Calculated properties

At the GFN1-xTB (tight binding) level, HfTaSi8C10 (space group Cm) shows a frequency of the lowest Γ-point optical mode (negative values denote imaginary frequencies) of 86.92 cm⁻¹. At the DFT-r2SCAN level, Cu2Cr3NbO8 (space group P63mc) shows a largest on-site spin moment of 2.920 μ_B.